## rhombohedral Cd7Se6Te in No. 160, neutral Cd vacancy (site 7 of 7), vs. pure elements, 42 atoms/cell
PET-OMat-S+D3(BJ) (machine-learned potential) results
E_f: 3.02 eV

## Sc4Sb3Se in Cmmm, neutral H interstitial, 32-atom cell, from the pure elements
r2SCAN+SOC results
remark: doubtful: it includes the strain energy of another functional's geometry
E_f: 0.59 eV

## Ca5Mg in P-62m, neutral Mg interstitial, 36-atom cell, Ca-rich
r2SCAN+D3(BJ)-ATM results
remark: doubtful: it includes the strain energy of another functional's geometry
E_f: 0.79 eV

## ZrNbMn4 in F-43m, neutral Nb-on-Mn antisite, 24-atom cell, from the pure elements
r2SCAN results
E_f: 0.34 eV

## Hg2Zn2STe3 in Cm, neutral Te-on-Hg antisite (next to 2 S and 2 Te), 32-atom cell, from the pure elements
HSE06 results
remark: doubtful: it includes the strain energy of another functional's geometry
E_f: 2.01 eV

## triclinic In5Ga3Se7S in No. 1, neutral Se self-interstitial, vs. pure elements, 32 atoms/cell
PET-OMAD-S+D3(BJ) (machine-learned potential) results
E_f: 1.65 eV

## trigonal Ga5AlAs6 in No. 157, neutral As vacancy (site 1 of 3), vs. pure elements, 36 atoms/cell
SOGGA results
remark: doubtful: it includes the strain energy of another functional's geometry
E_f: 3.23 eV

## monoclinic Nb6O in No. 12, neutral Nb vacancy (site 1 of 2), supercell of 28 atoms, under niobium-rich conditions
PBEsol results
E_f: 3.21 eV